First-principles data

We ran LAK on r2SCAN geometries on an In atom (bonded to 4 O and 1 H; to 5 O without the defect; 1.98 Å from the defect) at an O vacancy holding two H (charge 0; as two H on metals; the missing O was bonded to 2 In and 1 Ga; nearest metals Ga at 1.7 Å, In at 2.0 Å, In at 2.4 Å, Ga at 3.3 Å and Zn at 3.8 Å) in amorphous InGaZnO4 of low density (4.75 g/cm³) (remark: such values missed their lab check, which had only other elements; a learned potential made the glass) and found that its QCC C_Q for In-115 is -129 MHz.

We ran DFT-r2SCAN on an In atom (bonded to 5 O; to 6 O without the defect; 2.51 Å from the defect) at an O vacancy holding one H (charge +1; as H on metal; the missing O was bonded to 1 In, 1 Ga and 2 Zn; nearest metals Zn at 2.0 Å, Zn at 2.0 Å, In at 2.5 Å, Ga at 2.9 Å and Ga at 3.2 Å) in amorphous indium gallium zinc oxide with an atomic ratio of In:Ga:Zn = 3:1:2 (remark: such values missed their lab check, which had only other elements; a learned potential made the glass) and found that its QCC C_Q for In-115 is 222 MHz and its quadrupolar asymmetry parameter η$_{Q}$ is 0.31.

We ran DFT-r2SCAN on an In atom (bonded to 6 O; 2.60 Å from the defect) at interstitial H (charge -1; as a hydroxyl; nearest metals In at 2.5 Å, In at 2.6 Å, In at 2.6 Å, In at 2.7 Å and Zn at 3.4 Å) in amorphous In-Ga-Zn oxide (In:Ga:Zn = 5:1:3) (remark: such values missed their lab check, which had only other elements; a learned potential made the glass; it may ionize in a larger cell; metals trap two of the electrons, and in HSE06 such forms are almost never as stable as charge +1; includes a lasting rearrangement of the glass) and found that its QCC C_Q for In-115 is -170 MHz and its quadrupolar asymmetry parameter η$_{Q}$ is 0.11.

When an In atom (with a share of the trapped electrons; neighbours O at 2.15, 2.15, 2.22 and 2.30 Å; nearest metal In at 2.98 Å; 1.91 Å from the defect) at an O vacancy (charge 0; the missing O was bonded to 4 In; nearest metals In at 1.7 Å, In at 1.9 Å, In at 2.4 Å, In at 2.7 Å and In at 3.5 Å) in amorphous In-Ga-Zn oxide (In:Ga:Zn = 4:1:1) is calculated with HSE06 on r2SCAN geometries (remark: such values missed their lab check, which had only other elements; a learned potential made the glass), the QCC C_Q for In-115 is 310 MHz and the quadrupolar asymmetry parameter η$_{Q}$ is 0.51.

When an In atom (bonded to 6 O; 3.33 Å from the defect) at interstitial H (charge +1; as a hydroxyl; nearest metals In at 2.4 Å, In at 2.4 Å, In at 2.8 Å, In at 2.9 Å and In at 3.3 Å) in amorphous In2O3 is calculated with HSE06 on r2SCAN geometries (remark: such values missed their lab check, which had only other elements; a learned potential made the glass), the QCC C_Q for In-115 is 194 MHz.

We ran HSE06 on r2SCAN geometries on an In atom (bonded to 5 O; to 6 O without the defect; 2.50 Å from the defect) at an O vacancy (charge +2; the missing O was bonded to 4 In and 1 Ga; nearest metals Ga at 2.2 Å, In at 2.2 Å, In at 2.4 Å, In at 2.5 Å and In at 2.6 Å) in In-Ga-O in the amorphous phase (In:Ga at. ratio 3:1) (remark: such values missed their lab check, which had only other elements; a learned potential made the glass; includes a lasting rearrangement of the glass) and found that its QCC C_Q for In-115 is -73 MHz.

We ran DFT-r2SCAN on an In atom (bonded to 5 O at 2.08 to 2.19 Å) in In-Ga-O in the amorphous phase (In:Ga at. ratio 1:1) (quenched structure 1, no defects) (remark: such values missed their lab check, which had only other elements; a learned potential made the glass) and found that its QCC C_Q for In-115 is 234 MHz and its quadrupolar asymmetry parameter η$_{Q}$ is 0.33.

We ran DFT-r2SCAN on an In atom (bonded to 5 O at 2.08 to 2.14 Å) in In-Zn-O in the amorphous phase (In:Zn at. ratio 1:1) (quenched structure 1, no defects) (remark: such values missed their lab check, which had only other elements; a learned potential made the glass) and found that its QCC C_Q for In-115 is 153 MHz and its quadrupolar asymmetry parameter η$_{Q}$ is 0.83.